Calculated properties

## BP in F-43m, Cu_i at the P-terminated core of the 30° Shockley partial, Burgers vector 1/6⟨112⟩, line along ⟨110⟩, glide plane (111), core structure: glide set, with its core atoms paired along the line, one defect per 12.8 Å of line
DFT (r2SCAN) results
Cu nearest-neighbour distance at the dislocation core (q = -1): 2.09 angstrom
Löwdin Q(Cu), core site, charge state -1: 0.88 e
distance r from the core center, most stable site, charge state -1: 0.4 angstrom
excess Voronoi volume, in the undecorated dislocation core, of the lowest-energy site for defect charge -1: 3.8 %

## GaP in F-43m, Cu_i at the P-terminated core of the Lomer dislocation, Burgers vector 1/2⟨110⟩, line along ⟨110⟩, glide plane (001), core structure: 5/7 ring, one defect per 15.4 Å of line
DFT (r2SCAN) results
remark: the crystal between the cell's cores is strongly sheared
Cu nearest-neighbour distance at the dislocation core (q = -1): 2.28 angstrom
Löwdin Q(Cu), core site, charge state -1: 0.76 e
distance r from the core center, most stable site, charge state -1: 3.0 angstrom
excess Voronoi volume, in the undecorated dislocation core, of the lowest-energy site for defect charge -1: 6.2 %

## InP in F-43m, Cu on In's site at the In core of the 90° Shockley partial, Burgers vector 1/6⟨112⟩, line along ⟨110⟩, glide plane (111), core structure: glide set, with the double-period reconstruction, one defect per 16.7 Å of line
DFT (r2SCAN) results
Cu nearest-neighbour distance at the dislocation core (q = 0): 2.22 angstrom
Löwdin Q(Cu), core site, charge state 0: 0.70 e
distance r from the core center, most stable site, charge state 0: 3.6 angstrom
excess Voronoi volume, in the undecorated dislocation core, of the lowest-energy site for defect charge 0: 8.8 %

## AlAs in F-43m, Cu_Al at the As core of the 30° Shockley partial dislocation, Burgers vector 1/6⟨112⟩, line along ⟨110⟩, glide plane (111), core structure: glide set, with its core atoms paired along the line, one defect per 16.1 Å of line
DFT (r2SCAN) results
Cu nearest-neighbour distance at the dislocation core (q = -1): 2.41 angstrom
Löwdin Q(Cu), core site, charge state -1: 0.80 e
local magnetic moment of Cu at the dislocation core, charge state -1 (Hirshfeld partitioning): 0.28 μ_B
distance r from the core center, most stable site, charge state -1: 1.9 angstrom
excess Voronoi volume, in the undecorated dislocation core, of the lowest-energy site for defect charge -1: 7.8 %